Relaxed structures from a DFT study of the reaction Si-O + HCl → Si-Cl + H-O of one molecule with one Si-O bond in amorphous SiO2 of ordinary density, built by bond switching

They can include metastable forms, forms that only their symmetry keeps from distorting, and reference structures, such as a clean host or a free molecule. Many lattices were held, and may come from another functional. Learned potentials proposed many of the starting structures, and made any amorphous part.

A cell of the film with the gas or its products, at a minimum along the reaction's path (1 Cl, 1 H, 72 O and 36 Si atoms), relaxed in r2SCAN+rVV10:
110
Lattice="11.4902 0.0023 0.0494 0.0017 11.7105 0.0344 0.0495 0.0341 11.5699" pbc="T T T"
O 4.944 4.154 0.19
O 2.524 5.859 0.181
Si 6.041 7.641 0.155
Si 1.224 2.085 0.309
Si 4.289 2.671 0.345
O 0.681 7.68 0.253
O 2.701 2.715 0.579
O 1.303 0.529 0.778
O 5.04 6.668 0.969
O 0.161 2.992 1.14
Si 8.097 4.227 1.115
O 7.05 8.39 1.129
Si 1.495 6.611 1.186
Si 6.756 1.545 1.427
Si 5.305 5.152 1.422
O 9.583 4.695 1.514
O 5.181 2.004 1.558
O 7.867 2.704 1.562
O 6.887 5.072 1.811
O 0.553 5.506 1.898
O 9.273 9.311 1.929
Si 11.042 4.236 2.05
O 2.346 7.459 2.311
Si 1.24 11.54 2.263
O 2.143 10.185 2.435
Si 7.843 8.742 2.462
O 11.181 11.101 2.531
O 7.098 0.567 2.637
O 4.306 4.747 2.607
O 0.142 8.513 2.781
Si 10.514 9.664 2.877
H 4.085 7.255 3.006
Si 1.709 8.749 3.095
O 1.717 0.967 3.259
O 8.019 7.449 3.414
O 7.128 9.849 3.379
O 10.832 3.788 3.596
Cl 4.975 7.716 3.824
Si 7.129 11.337 3.975
Si 4.156 4.234 4.124
O 3.37 2.83 4.159
O 10.017 9.684 4.402
O 8.308 3.753 4.509
Si 2.419 1.602 4.56
O 5.643 4.07 4.726
O 1.923 8.79 4.689
O 3.252 5.346 4.847
O 5.787 11.547 4.837
Si 9.878 3.615 4.899
O 8.437 11.631 4.909
Si 8.237 7.198 4.99
O 9.837 6.968 5.122
O 3.273 0.46 5.29
Si 7.079 4.352 5.397
O 7.371 5.937 5.523
Si 9.772 10.858 5.465
O 1.252 2.093 5.568
O 10.084 2.203 5.621
O 0.86 6.231 5.617
O 11.15 11.681 5.67
O 4.074 9.703 5.765
Si 4.509 11.259 5.767
O 7.774 8.437 5.929
O 10.309 4.641 6.073
Si 2.381 5.907 6.071
Si 10.81 6.168 6.123
Si 2.744 8.848 6.092
Si 11.377 1.465 6.219
O 3.027 7.317 6.566
O 7.075 3.626 6.847
O 9.549 10.149 6.893
O 2.364 4.745 7.188
Si 8.249 9.264 7.241
O 1.926 9.582 7.299
O 4.857 11.58 7.317
O 10.626 6.773 7.608
O 7.143 10.352 7.619
O 4.594 3.381 7.674
O 11.43 1.536 7.84
Si 6.143 3.409 8.147
Si 3.101 3.711 8.19
O 2.379 2.28 8.286
Si 5.707 10.59 8.271
O 5.055 9.109 8.436
O 8.594 8.286 8.465
Si 9.526 7.003 8.768
Si 1.152 1.413 8.872
O 6.616 2.061 8.933
O 8.581 5.714 8.898
Si 1.689 9.961 8.867
O 1.516 11.552 9.028
O 6.239 4.678 9.14
O 0.436 9.132 9.489
O 3.048 4.479 9.62
O 1.352 6.603 9.551
O 3.917 6.987 9.65
Si 4.245 8.573 9.728
O 5.814 11.338 9.687
O 2.921 9.484 9.814
Si 7.409 5.405 9.962
Si 6.034 1.14 10.144
Si 2.742 5.976 10.135
O 10.31 7.211 10.162
Si 0.35 7.695 10.245
O 0.809 2.054 10.324
O 4.62 1.833 10.576
O 6.897 6.784 10.634
O 5.171 8.798 11.028
O 7.993 4.407 11.085
O 6.963 1.022 11.472

A cell of the film after the reaction (1 Cl, 1 H, 72 O and 36 Si atoms), relaxed in r2SCAN+rVV10:
110
Lattice="11.4902 0.0023 0.0494 0.0017 11.7105 0.0344 0.0495 0.0341 11.5699" pbc="T T T"
O 4.853 4.193 0.218
O 2.359 5.853 0.161
Si 6.064 7.64 0.2
O 0.613 7.764 0.216
Si 1.143 2.166 0.333
Si 4.243 2.686 0.392
O 2.655 2.701 0.63
O 1.072 0.626 0.814
O 0.127 3.147 1.131
Si 8.058 4.228 1.124
O 5.01 6.716 1.06
O 7.221 8.277 1.088
Si 1.358 6.678 1.154
Si 6.732 1.553 1.478
O 9.514 4.761 1.548
Si 5.262 5.162 1.455
O 5.168 2.058 1.603
O 7.857 2.707 1.585
O 6.841 5.066 1.808
H 3.488 7.239 1.871
O 0.445 5.645 1.968
Si 10.979 4.331 2.085
O 2.539 7.413 2.125
O 9.578 8.77 2.085
O 2.21 10.349 2.301
Si 1.15 11.566 2.26
Si 8.009 8.556 2.453
O 11.172 10.914 2.562
O 7.079 0.598 2.701
O 4.274 4.79 2.652
O 0.62 8.443 2.786
Si 10.8 9.371 2.962
Si 2.245 8.912 3.106
Cl 4.433 8.952 3.136
O 7.424 9.843 3.192
O 1.602 0.985 3.294
O 7.777 7.322 3.474
O 10.809 3.852 3.619
Si 7.298 11.254 3.93
O 3.308 2.85 4.163
Si 4.132 4.233 4.157
Si 2.471 1.525 4.541
O 10.291 9.46 4.493
O 8.319 3.703 4.588
O 5.629 4.002 4.722
O 2.016 8.957 4.741
O 8.655 11.504 4.8
Si 9.903 3.577 4.939
O 3.292 5.399 4.887
O 6.015 11.324 4.897
O 3.48 0.376 5.049
Si 8.132 7.106 5.028
O 9.734 6.816 5.061
Si 7.051 4.271 5.438
O 10.217 2.135 5.548
Si 9.923 10.698 5.451
O 7.282 5.863 5.622
O 0.821 6.245 5.589
O 1.402 1.916 5.692
Si 4.648 11.186 5.725
O 11.248 11.574 5.744
O 7.752 8.395 5.933
O 4.202 9.642 5.912
O 10.341 4.578 6.137
Si 2.341 5.937 6.072
Si 10.768 6.133 6.098
Si 11.451 1.376 6.244
Si 2.792 8.899 6.163
O 2.967 7.339 6.605
O 7.036 3.522 6.87
O 9.55 10.067 6.888
O 2.306 4.752 7.167
Si 8.216 9.242 7.238
O 4.901 11.63 7.276
O 2.006 9.662 7.375
O 10.547 6.797 7.555
O 7.131 10.344 7.635
O 4.551 3.395 7.678
O 11.414 1.522 7.864
Si 6.093 3.379 8.169
Si 3.06 3.748 8.188
O 2.349 2.324 8.336
Si 5.691 10.62 8.273
O 8.507 8.26 8.474
O 5.02 9.154 8.505
Si 9.476 7.001 8.748
Si 1.121 1.461 8.916
O 8.561 5.697 8.927
Si 1.716 10.032 8.932
O 6.568 2.06 8.992
O 6.208 4.668 9.131
O 1.534 11.617 9.12
O 1.328 6.687 9.505
O 0.42 9.212 9.477
O 3.022 4.551 9.598
O 5.771 11.354 9.7
O 3.888 7.051 9.76
Si 4.243 8.634 9.82
O 2.909 9.536 9.927
Si 7.371 5.38 9.97
Si 2.684 6.029 10.13
O 10.287 7.253 10.117
Si 5.989 1.14 10.198
Si 0.313 7.767 10.197
O 0.752 2.148 10.34
O 4.58 1.839 10.633
O 6.806 6.727 10.654
O 7.955 4.379 11.093
O 5.209 8.826 11.104
O 6.914 1.006 11.528

A cell of the film with the gas or its products, at a minimum along the reaction's path (1 Cl, 1 H, 72 O and 36 Si atoms), relaxed in r2SCAN+rVV10:
110
Lattice="11.6134 0.1651 0.2211 0.1657 11.8812 -0.0289 0.2211 -0.0281 11.6669" pbc="T T T"
Si 5.862 10.838 0.443
O 10.518 6.284 0.679
Si 11.578 2.917 1.045
Si 1.139 9.741 0.968
Si 9.528 5.104 1.116
O 11.678 8.697 1.085
O 7.285 11.144 1.14
O 4.525 2.275 1.185
O 11.206 1.367 1.268
O 6.444 4.384 1.503
O 2.526 9.139 1.476
O 1.351 3.095 1.586
O 4.838 10.36 1.581
O 10.42 3.869 1.663
O 9.734 11.366 2.009
O 0.664 10.83 2.059
O 8.565 5.706 2.284
Si 8.196 11.674 2.345
Si 10.954 0.228 2.378
Si 3.803 9.427 2.399
O 7.863 1.401 2.554
O 4.379 7.94 2.692
Si 4.281 2.141 2.764
Si 7.177 5.033 2.79
O 3.419 0.796 3.026
Si 1.799 3.595 3.063
O 1.55 5.179 3.179
O 3.391 3.394 3.253
O 6.171 6.059 3.493
O 6.626 8.63 3.566
O 5.622 2.082 3.662
O 11.563 7.389 3.732
O 7.802 10.934 3.743
O 10.944 0.894 3.848
Si 7.225 2.222 3.797
O 7.584 3.808 3.784
Si 5.505 7.502 3.764
O 3.433 10.214 3.79
O 9.182 8.678 3.855
O 0.99 2.727 4.181
Si 1.091 6.3 4.231
Si 7.806 9.414 4.3
Si 3.264 11.755 4.292
Si 10.228 7.724 4.594
Si 0.407 1.297 4.699
O 2.287 7.25 4.749
O 1.603 0.21 4.854
O 7.881 1.607 5.128
O 9.601 6.279 5.079
O 4.863 7.548 5.241
O 4.135 0.29 5.487
O 0.432 5.517 5.499
H 7.572 4.497 5.603
Si 3.412 7.344 5.914
O 10.72 8.497 5.938
O 7.531 9.326 5.891
Si 10.504 5.536 6.236
O 11.242 1.649 6.322
O 10.133 4.013 6.49
Si 7.718 1.2 6.685
Cl 7.039 4.966 6.678
O 3.381 5.908 6.67
Si 4.876 0.416 6.913
O 3.146 8.594 6.935
O 6.138 1.456 6.982
O 8.16 11.526 7.031
Si 7.159 10.25 7.168
O 5.634 10.816 7.165
Si 10.325 2.605 7.26
O 8.836 2.02 7.511
Si 10.884 7.981 7.461
O 10.373 6.44 7.58
O 0.818 7.863 7.663
O 4.112 3.638 7.9
O 3.851 0.971 8.029
Si 3.845 5.223 8.047
Si 2.081 8.729 8.16
O 9.998 8.962 8.37
O 7.281 9.425 8.531
O 5.172 6.012 8.561
O 1.597 10.229 8.56
O 11.064 2.788 8.678
Si 3.619 2.379 8.802
O 2.042 2.603 8.984
O 2.721 5.469 9.209
Si 0.591 2.186 9.511
O 2.708 8.094 9.506
O 0.615 0.593 9.719
Si 0.841 10.891 9.851
Si 7.26 8.9 10.047
Si 10.187 9.14 9.963
Si 5.661 6.257 10.085
O 6.818 7.361 10.096
O 4.386 2.366 10.227
O 10.918 10.55 10.225
Si 2.829 6.681 10.293
O 11.142 7.913 10.416
O 6.32 4.908 10.63
O 8.746 9.074 10.673
O 0.307 2.957 10.903
O 4.322 6.633 10.953
O 6.224 9.682 10.983
O 1.602 10.445 11.208
O 5.426 0.241 11.343
O 6.84 2.505 11.306
Si 5.348 1.843 11.413
O 1.619 6.547 11.352
O 8.765 4.475 11.614
Si 7.191 4.051 11.659
Si 11.762 7.362 11.805

A cell of the film after the reaction (1 Cl, 1 H, 72 O and 36 Si atoms), relaxed in r2SCAN+rVV10:
110
Lattice="11.6134 0.1651 0.2211 0.1657 11.8812 -0.0289 0.2211 -0.0281 11.6669" pbc="T T T"
O 10.591 6.047 0.287
Si 5.655 10.908 0.358
Si 9.528 5.002 0.869
Si 11.508 2.814 1.069
Si 0.998 9.468 1.108
O 4.52 2.32 1.234
O 11.569 8.397 1.204
O 6.959 11.288 1.223
O 11.058 1.298 1.329
O 4.47 10.385 1.307
O 6.466 4.388 1.353
O 1.252 2.996 1.649
O 10.354 3.817 1.593
O 8.564 5.77 1.922
O 2.284 9.001 1.918
O 0.353 10.669 1.939
O 9.449 11.429 2.044
Si 3.739 9.451 2.399
Si 7.929 11.811 2.383
Si 10.911 12.015 2.361
O 7.684 1.541 2.54
O 4.488 8.03 2.53
Si 7.229 5.122 2.587
Si 4.252 2.277 2.819
O 3.5 0.872 3.108
Si 1.644 3.529 3.126
O 3.253 3.473 3.257
O 1.194 5.062 3.299
O 6.184 6.118 3.267
O 7.668 3.974 3.646
Si 5.536 7.534 3.642
O 6.678 8.659 3.599
O 5.568 2.394 3.754
Si 7.188 2.441 3.794
O 11.319 7.387 3.811
O 3.642 10.267 3.819
O 7.491 11.125 3.798
O 10.903 0.718 3.891
O 9.28 9.237 3.92
O 0.926 2.586 4.238
Si 0.741 6.211 4.326
Si 7.742 9.607 4.323
Si 3.358 11.785 4.338
O 8.753 6.819 4.417
Si 9.95 7.893 4.522
Si 0.391 1.126 4.714
O 1.642 0.094 4.819
O 2.022 7.06 4.836
O 4.719 7.415 5.032
O 7.88 1.825 5.114
H 8.621 6.136 5.096
O 4.154 0.379 5.572
O 11.509 5.612 5.732
Si 3.315 7.252 5.806
O 7.47 9.412 5.907
O 10.367 8.212 6.047
O 11.257 1.442 6.355
Si 7.77 1.321 6.645
Cl 8.536 4.92 6.591
O 3.357 5.862 6.647
O 3.159 8.57 6.773
O 8.217 11.631 6.918
Si 4.936 0.506 6.977
O 6.197 1.556 7.012
Si 10.552 5.202 6.967
Si 7.218 10.37 7.176
O 5.694 10.915 7.242
O 8.924 2.083 7.494
O 10.993 3.786 7.55
O 0.827 7.98 7.47
Si 10.857 7.97 7.544
Si 10.537 2.223 7.571
O 4.098 3.599 7.864
Si 3.895 5.193 8.003
O 10.546 6.433 8.007
Si 2.138 8.719 8.034
O 3.929 0.988 8.134
O 5.25 5.993 8.43
O 10.079 9.074 8.412
O 7.43 9.596 8.553
O 1.736 10.189 8.607
Si 3.547 2.401 8.819
O 1.936 2.499 8.871
O 11.076 1.671 8.982
O 2.813 5.383 9.211
O 2.785 7.983 9.306
Si 0.742 1.807 9.701
Si 5.756 6.311 9.947
O 6.88 7.459 9.963
Si 7.343 9 10.039
Si 10.282 9.253 10.003
Si 1.097 10.702 10.025
Si 2.917 6.66 10.213
O 1.262 0.379 10.254
O 4.176 2.505 10.309
O 11.088 10.628 10.292
O 11.256 8.012 10.384
O 6.427 4.965 10.478
O 8.828 9.163 10.702
O 4.426 6.681 10.835
O 0.346 2.782 10.926
O 6.265 9.755 10.951
O 5.222 0.299 11.234
O 6.702 2.5 11.175
O 1.715 6.576 11.281
O 1.707 9.902 11.293
Si 5.202 1.899 11.406
O 8.786 4.274 11.412
Si 7.181 4.01 11.513
Si 11.799 7.249 11.702

A cell of the film with the gas or its products, at a minimum along the reaction's path (1 Cl, 1 H, 72 O and 36 Si atoms), relaxed in r2SCAN+rVV10:
110
Lattice="11.6134 0.1651 0.2211 0.1657 11.8812 -0.0289 0.2211 -0.0281 11.6669" pbc="T T T"
Si 5.854 10.747 0.449
O 10.496 6.235 0.624
Si 11.562 2.854 1.048
Si 1.121 9.675 0.981
Si 9.51 5.061 1.082
O 11.644 8.642 1.12
O 7.287 10.999 1.144
O 4.527 2.227 1.219
O 11.143 1.314 1.271
O 6.402 4.412 1.44
O 2.499 9.059 1.497
O 1.329 2.999 1.614
O 10.413 3.835 1.633
O 4.825 10.247 1.573
O 0.665 10.795 2.046
O 9.724 11.273 2.035
O 8.551 5.677 2.243
Si 10.93 0.168 2.383
Si 3.789 9.33 2.406
Si 8.176 11.561 2.353
O 7.807 1.28 2.532
O 4.341 7.833 2.696
Si 4.282 2.077 2.797
Si 7.176 4.969 2.754
O 3.437 0.716 3.039
Si 1.78 3.509 3.085
O 1.524 5.092 3.194
O 3.371 3.315 3.283
O 6.171 5.966 3.507
O 7.635 3.705 3.647
O 6.571 8.546 3.567
O 5.619 2.039 3.701
O 11.502 7.269 3.74
Si 7.232 2.153 3.775
Si 5.473 7.393 3.763
O 3.436 10.13 3.796
O 7.779 10.83 3.753
O 10.933 0.826 3.856
O 9.129 8.558 3.869
O 0.979 2.648 4.21
Si 1.047 6.207 4.242
Si 7.761 9.311 4.303
Si 3.263 11.67 4.296
Si 10.177 7.613 4.614
Si 0.4 1.212 4.711
O 1.598 0.124 4.848
O 2.237 7.167 4.756
O 7.901 1.523 5.098
O 9.546 6.179 5.13
O 4.825 7.421 5.24
O 4.122 0.206 5.503
O 0.395 5.428 5.515
Si 3.371 7.254 5.913
O 10.693 8.401 5.941
O 7.476 9.221 5.893
O 11.243 1.558 6.339
Si 10.476 5.447 6.274
Cl 6.949 4.541 6.54
Si 7.727 1.111 6.649
O 10.125 3.926 6.552
O 3.316 5.824 6.691
Si 4.876 0.348 6.918
O 3.131 8.514 6.925
O 6.147 1.383 6.963
O 8.147 11.431 6.985
Si 7.14 10.166 7.162
O 5.622 10.749 7.196
Si 10.32 2.503 7.282
H 6.104 3.883 7.254
O 8.835 1.902 7.514
Si 10.872 7.906 7.469
O 10.357 6.367 7.612
O 0.81 7.784 7.66
O 3.867 0.937 8.033
O 4.17 3.608 7.963
Si 3.814 5.191 8.079
Si 2.073 8.652 8.155
O 10.002 8.912 8.367
O 5.129 6.024 8.549
O 7.284 9.34 8.521
O 1.594 10.153 8.553
O 11.052 2.667 8.707
Si 3.623 2.328 8.827
O 2.044 2.576 8.947
O 2.706 5.398 9.257
Si 0.615 2.116 9.517
O 2.713 8.023 9.498
O 0.705 0.528 9.743
Si 0.855 10.823 9.85
Si 7.264 8.839 10.044
Si 10.189 9.116 9.957
Si 5.657 6.213 10.071
O 6.832 7.296 10.116
O 10.911 10.536 10.201
O 4.355 2.283 10.267
Si 2.829 6.631 10.32
O 11.168 7.91 10.418
O 6.307 4.827 10.541
O 8.749 9.037 10.667
O 0.342 2.887 10.909
O 4.33 6.579 10.967
O 6.206 9.628 10.951
O 1.595 10.338 11.203
O 6.82 2.456 11.31
O 5.428 0.18 11.394
Si 5.339 1.78 11.449
O 1.619 6.524 11.38
Si 7.168 4.014 11.621
O 8.747 4.421 11.583
Si 11.752 7.326 11.809

A cell of the film after the reaction (1 Cl, 1 H, 72 O and 36 Si atoms), relaxed in r2SCAN+rVV10:
110
Lattice="11.6134 0.1651 0.2211 0.1657 11.8812 -0.0289 0.2211 -0.0281 11.6669" pbc="T T T"
Si 5.798 10.828 0.549
O 10.786 5.992 0.681
Si 11.533 2.831 0.96
O 11.561 8.55 0.99
Si 0.982 9.61 0.956
Si 9.637 4.999 1.148
O 1.367 3.26 1.188
O 11.46 1.268 1.332
O 4.669 2.058 1.332
O 4.485 10.443 1.387
O 2.347 8.974 1.515
O 6.563 4.552 1.579
O 6.99 11.174 1.571
O 10.358 3.661 1.714
O 9.522 11.62 1.834
O 0.351 10.608 2.049
Si 10.83 0.176 2.335
O 8.765 5.779 2.271
Si 3.688 9.377 2.298
Si 8.088 11.807 2.547
O 4.511 8.009 2.584
Si 1.725 3.628 2.729
O 7.69 1.503 2.844
Si 7.361 5.195 2.847
Si 4.422 2.121 2.925
O 1.633 5.225 2.94
O 3.184 3.123 3.16
O 4.155 0.63 3.492
O 6.456 6.352 3.478
O 0.641 2.854 3.658
O 11.473 7.3 3.674
O 3.323 10.108 3.706
O 10.735 0.833 3.823
O 5.625 2.706 3.822
Si 5.561 7.657 3.769
O 1.631 0.412 3.927
O 7.781 4.018 3.876
O 6.489 8.967 3.879
Si 7.218 2.51 4.026
O 9.047 8.58 4.032
O 8.065 11.036 3.974
Si 1.066 6.218 4.076
Si 3.214 11.627 4.244
Si 0.41 1.384 4.29
Si 7.835 9.543 4.536
Si 10.174 7.605 4.614
O 2.235 7.142 4.694
O 9.578 6.146 5.088
O 4.803 7.424 5.167
O 0.452 5.31 5.281
O 7.751 1.919 5.42
O 0.248 1.558 5.876
Si 3.369 7.197 5.851
O 10.775 8.319 5.946
O 3.349 11.66 5.854
Si 10.565 5.341 6.122
O 7.66 9.59 6.145
O 5.258 1.363 6.245
H 4.998 2.28 6.416
O 10.209 3.805 6.367
O 3.396 5.748 6.609
Si 4.351 0.197 6.918
O 3.11 8.442 6.874
Si 7.989 1.507 6.957
Si 10.799 2.464 7.062
O 5.415 10.751 7.097
O 9.567 1.47 7.282
Si 6.996 10.479 7.333
O 7.692 11.924 7.361
O 10.53 6.183 7.512
Si 10.899 7.765 7.458
O 0.8 7.784 7.732
O 3.941 3.436 7.924
Si 3.817 5.061 8.006
Si 2.101 8.642 8.128
Cl 7.187 2.942 8.159
O 3.779 0.807 8.311
O 9.875 8.628 8.349
O 11.528 2.808 8.445
O 5.226 5.715 8.489
O 1.663 10.151 8.541
O 7.173 9.749 8.745
Si 3.656 2.254 9.037
O 2.713 5.415 9.148
Si 0.616 2.053 9.544
O 2.794 8.039 9.455
O 0.487 0.45 9.619
O 2.166 2.442 9.573
O 6.715 7.413 9.833
Si 0.808 10.753 9.802
Si 10.159 8.885 9.918
Si 5.715 6.171 9.973
Si 7.231 8.907 10.11
O 10.928 10.29 10.085
Si 2.891 6.622 10.229
O 4.624 2.396 10.321
O 11.09 7.639 10.373
O 6.471 4.944 10.652
O 8.748 8.895 10.683
O 4.385 6.528 10.853
O 11.547 2.934 11.037
O 1.5 10.364 11.222
O 5.636 0.207 11.289
O 1.723 6.529 11.319
O 6.33 9.546 11.269
Si 5.52 1.798 11.527
O 6.964 2.544 11.506
O 8.853 4.486 11.631
Si 7.281 4.114 11.749
Si 11.814 7.192 11.746

A cell of the film with the gas or its products, at a minimum along the reaction's path (1 Cl, 1 H, 72 O and 36 Si atoms), relaxed in r2SCAN+rVV10:
110
Lattice="11.4902 0.0023 0.0494 0.0017 11.7105 0.0344 0.0495 0.0341 11.5699" pbc="T T T"
O 0.794 7.612 0.136
O 2.589 5.777 0.182
Si 1.293 2.009 0.341
O 4.986 4.145 0.265
Si 5.98 7.675 0.323
Si 4.342 2.649 0.387
O 2.754 2.66 0.622
O 1.324 0.46 0.82
Cl 9.357 7.306 0.889
Si 8.101 4.128 1.146
H 9.746 6.088 1.078
Si 1.529 6.552 1.142
O 0.227 2.888 1.195
O 5.095 6.663 1.22
O 6.859 8.609 1.283
Si 6.767 1.439 1.473
O 7.887 2.596 1.531
Si 5.348 5.111 1.532
O 5.213 1.949 1.596
O 9.624 4.501 1.558
O 0.541 5.446 1.825
O 6.934 4.968 1.904
Si 11.114 4.126 2.093
O 2.275 7.419 2.3
O 9.033 9.643 2.281
Si 1.237 11.525 2.33
O 2.112 10.156 2.465
O 7.105 0.513 2.725
O 4.36 4.628 2.686
O 0.045 8.566 2.699
Si 7.645 8.861 2.653
O 11.167 11.157 2.666
Si 10.457 9.737 3.016
Si 1.629 8.704 3.051
O 1.762 0.968 3.29
O 7.791 7.515 3.534
O 6.827 9.841 3.643
O 10.892 3.743 3.654
Si 7.083 11.356 4.119
Si 4.198 4.186 4.215
O 3.413 2.786 4.289
Si 2.422 1.573 4.627
O 8.337 3.741 4.561
O 1.879 8.705 4.646
O 10.172 9.623 4.597
O 5.675 4.033 4.841
Si 9.907 3.582 4.944
O 3.308 5.355 4.869
O 9.837 6.8 4.904
O 5.791 0.019 4.984
Si 8.248 7.157 5.033
O 8.476 11.551 4.954
O 3.213 0.394 5.37
Si 7.121 4.323 5.486
O 1.249 2.108 5.603
O 7.38 5.914 5.603
O 4.112 9.639 5.585
Si 9.824 10.845 5.577
O 10.081 2.174 5.68
O 0.881 6.196 5.661
O 11.195 11.684 5.744
Si 4.481 11.213 5.803
Si 10.796 6.149 6.037
Si 2.763 8.824 6.001
O 10.355 4.604 6.115
Si 2.416 5.888 6.094
O 7.982 8.359 6.081
Si 11.394 1.469 6.282
O 3.056 7.316 6.546
O 7.161 3.613 6.943
O 9.584 10.232 7.043
O 2.46 4.718 7.208
O 1.995 9.619 7.198
O 10.436 6.88 7.422
Si 8.315 9.293 7.356
O 4.724 11.385 7.394
O 7.13 10.351 7.572
O 4.677 3.312 7.707
O 11.461 1.541 7.899
Si 6.21 3.38 8.232
Si 3.176 3.649 8.194
O 2.436 2.227 8.271
Si 5.719 10.501 8.304
O 5.217 8.972 8.519
Si 9.51 7.032 8.736
O 8.647 8.402 8.655
Si 1.755 9.922 8.779
Si 1.214 1.37 8.888
O 8.481 5.822 8.936
O 6.688 2.024 9.011
O 1.562 11.503 9.012
O 6.246 4.646 9.238
O 0.516 9.047 9.369
O 1.52 6.525 9.461
O 3.136 4.374 9.646
O 4.042 6.876 9.677
Si 4.299 8.474 9.749
O 2.983 9.396 9.697
O 5.836 11.289 9.696
O 10.512 7.021 9.976
Si 7.373 5.459 10.053
Si 2.853 5.879 10.139
Si 0.493 7.606 10.122
Si 6.072 1.077 10.188
O 0.9 1.998 10.352
O 4.68 1.817 10.613
O 6.814 6.794 10.789
O 8.036 4.452 11.134
O 5.05 8.745 11.144
O 6.964 0.878 11.533

A cell of the film with the gas or its products, at a minimum along the reaction's path (1 Cl, 1 H, 72 O and 36 Si atoms), relaxed in r2SCAN+rVV10:
110
Lattice="11.4902 0.0023 0.0494 0.0017 11.7105 0.0344 0.0495 0.0341 11.5699" pbc="T T T"
O 2.574 5.793 0.185
O 0.792 7.642 0.163
O 4.978 4.117 0.263
Si 6.012 7.625 0.305
Si 1.274 2.014 0.354
Si 4.329 2.625 0.389
H 9.359 8.065 0.373
O 2.744 2.646 0.629
O 1.297 0.46 0.822
Cl 9.427 6.96 1.012
O 0.224 2.9 1.213
Si 8.109 4.096 1.181
Si 1.521 6.557 1.16
O 5.101 6.633 1.194
O 6.927 8.533 1.257
Si 6.751 1.411 1.468
Si 5.344 5.082 1.528
O 5.194 1.914 1.595
O 7.862 2.562 1.557
O 9.599 4.442 1.652
O 0.554 5.447 1.849
O 6.921 4.937 1.913
Si 11.107 4.138 2.119
O 9.079 9.534 2.249
O 2.3 7.419 2.305
Si 1.226 11.519 2.329
O 2.114 10.156 2.466
Si 7.672 8.798 2.647
O 7.095 0.458 2.7
O 4.346 4.617 2.682
O 0.071 8.538 2.719
O 11.16 11.128 2.665
Si 10.475 9.699 3.025
Si 1.654 8.7 3.06
O 1.74 0.965 3.29
O 7.788 7.456 3.536
O 6.865 9.799 3.619
O 10.942 3.758 3.696
Si 7.093 11.318 4.1
Si 4.196 4.172 4.212
O 3.415 2.769 4.294
Si 2.422 1.555 4.623
O 8.358 3.743 4.567
O 10.166 9.602 4.599
O 1.895 8.711 4.656
O 5.68 4.024 4.828
O 3.303 5.336 4.871
O 8.479 11.528 4.942
Si 9.929 3.586 4.96
O 9.828 6.803 4.953
Si 8.232 7.132 5.046
O 5.805 11.689 5
O 3.221 0.36 5.333
Si 7.125 4.3 5.483
O 1.262 2.074 5.622
O 7.375 5.892 5.636
O 4.139 9.612 5.582
Si 9.819 10.822 5.58
O 10.094 2.17 5.686
O 0.879 6.201 5.665
Si 4.489 11.191 5.786
O 11.185 11.664 5.761
O 7.931 8.362 6.049
Si 2.784 8.815 6.008
O 10.354 4.602 6.149
Si 2.413 5.882 6.09
Si 10.8 6.145 6.069
Si 11.396 1.452 6.292
O 3.066 7.304 6.544
O 7.157 3.57 6.93
O 9.57 10.189 7.038
O 2.448 4.725 7.214
O 2.037 9.621 7.212
Si 8.276 9.277 7.334
O 4.714 11.38 7.379
O 10.473 6.875 7.469
O 7.122 10.365 7.559
O 4.674 3.335 7.717
O 11.461 1.528 7.91
Si 6.213 3.365 8.227
Si 3.171 3.665 8.202
O 2.432 2.245 8.277
Si 5.709 10.497 8.291
O 5.227 8.958 8.496
O 8.566 8.354 8.618
Si 9.51 7.042 8.752
Si 1.806 9.949 8.791
Si 1.218 1.384 8.898
O 6.668 2.001 9.002
O 8.572 5.767 8.993
O 1.605 11.527 9.015
O 6.294 4.633 9.226
O 0.567 9.093 9.395
O 1.47 6.532 9.485
O 3.115 4.39 9.652
O 4.009 6.887 9.667
Si 4.322 8.472 9.743
O 3.034 9.433 9.715
O 5.814 11.273 9.689
O 10.463 7.205 10.023
Si 7.427 5.402 10.073
Si 2.821 5.892 10.144
Si 0.494 7.657 10.148
Si 6.052 1.061 10.183
O 0.891 2.005 10.36
O 4.66 1.797 10.611
O 6.869 6.751 10.788
O 5.109 8.716 11.124
O 8.04 4.378 11.16
O 6.949 0.86 11.523
